Compound; Case; Functional; Remark; O K-edge absorption onset at a cross section of 0.25 Mb [eV]; O K-edge XAS intensity-weighted average energy (IWAE, 528–548 eV) [eV]; O K-edge XANES peak energy (peak 1 of 3) [eV]; O K-edge absorption peak energy (2nd of 3 peaks) [eV]; Energy of the 3rd of 3 peaks in the O K-edge XAS spectrum [eV]
amorphous In-Zn oxide (In:Zn = 2:1); O atom (neighbours Zn at 1.97 Å (which has 4 O), Zn at 2.02 Å (5 O), In at 2.13 Å (6 O), In at 2.17 Å (6 O)), defect-free, quenched sample 5, 1 eV broadening, energy scale calibrated to ZnO's measured peak; LAK with a full core hole on r²SCAN geometries; "such values missed their lab check; a learned potential made the glass"; 532.12; 538.52; 534.9; 536.6; 541.9